First-principles data

compound; space group; system; method; remark; result
4H-SiC; P63mc; Si on C's site next to vanadium (V, which isn't a vacancy) on Si's site, 4H polytype, charge -1, spin 1, on the quasi-cubic site of C and the quasi-cubic site of Si, about C3v symmetry, nucleus: Si with 4 C at 1.89 to 1.91 Å, 4.33 Å from the atom with the most spin; PBEsol on HSE06 geometries; the isotropic part lacks core polarization; "A_iso(²⁹Si) 1.20 MHz; ²⁹Si anisotropic HFCC A_aniso (A∥ = A_iso + 2A_aniso) 0.10 MHz"
clean p(2×2)-reconstructed Si0.5Ge0.5(100) surface with asymmetric dimers; -; "C atom (in CH3; bonded to 3 H, and to Ge of the surface) of reacted InMe3 (split into CH3In (on Ge and Si), CH3 (on Ge) and CH3 (on Si)), coverage 0.82 × 10¹⁴ cm⁻²"; PBEsol ΔSCF on r2SCAN+rVV10 geometries; "its lab check passed, but had no case like this; one random arrangement of the alloy; other products may be lower"; EB(C 1s) (adsorbate-free surface E_vac = 0, calibrated to one experimental line) 288.99 eV
gas-phase reaction SiF4 + CH3CH2OH → SiF3OCH2CH3 + HF; -; -; ωB97M-V//ωB97X-D3(BJ); -; "enthalpy change of the reaction at 298 K 24.1 kJ/mol; ΔG_rxn (100 °C, 1 bar) 24.2 kJ/mol; ΔG_rxn (200 °C, 1 bar) 24.8 kJ/mol; ΔG_rxn (300 °C, 1 bar) 25.3 kJ/mol; ΔG_rxn (400 °C, 1 bar) 25.9 kJ/mol"
monoclinic HfO2; P21/c; F on O's site next to Sc on Hf's site, charge -1, spin 1/2, on the O site with 3 Hf at a mean 2.08 Å, about C1 symmetry, nucleus: Hf with 6 O at 2.07 to 2.28 Å and 1 F at 2.19 Å, with the most spin; HSE06; -; "spin-up minus spin-down electron count in the atom's Voronoi cell 0.278 electrons; s-projected spin magnetization within the atom's PAW sphere 0.002 electrons; l = 1 component of the spin population in the atom's PAW sphere 0.003 electrons; d-orbital spin population in the atom's PAW sphere 0.244 electrons"
CH3CH(CH3)NC(CH3)N adsorbed on the Al/Cu-terminated (101) surface of θ-CuAl2; -; -; optB88-vdW//rev-vdW-DF2; the same calculation in rev-vdW-DF2 missed its lab check; formation energy w.r.t. CH4(g) + NH3(g) + H2(g) 2.94 eV
formation of [Zr(C2H4NO2)(OH)(H2O)4]²⁺ from [Zr(OH)2(H2O)6]²⁺ and C2H5NO2 with release of 3 H2O in aqueous solution; -; ligand, in any protonation state: acetohydroxamate; LC-ωPBE-D3(BJ)/SMD//B3LYP-D4 with no outer waters; not checked against measurements, and ωB97M-V/SMD's mean absolute error on binding constants is 9.3 log units; log Keq at 25 °C 14.2
bare α-quartz SiO2(0001) surface, dangling bonds closed by siloxane bridges; -; "band of the Si-N stretch of N bonded to two C and Si (mixed with the symmetric N-C stretch of CH3 bonded to N; motion of the slab's own bonds; one mode per cell) at the reacting site after the step SiMe3(NMe2) → SiMe3* + NMe2*, cell area 1.4 nm²"; PBEsol; "not checked against measurements; the product may have lower forms; less sure, as it couples to atoms that were held; rough, from few k-points"; in-plane infrared intensity Ix + Iy per cell 30 km/mol
an extra Ni atom in organosilicate glass (SiCOH) with one methyl group to each Si; -; charge +1, mean over cells; r2SCAN; the glass is a bond-switching model; "atoms-in-molecules charge of Ni in the pre-migration state 0.75 e; N↑ − N↓ in the initial state of migration 1 μ_B; nearest-neighbor distance of Ni in the initial state of migration 1.95 Å; network deformation energy of the glass in the initial configuration of the diffusion hop 0.71 eV"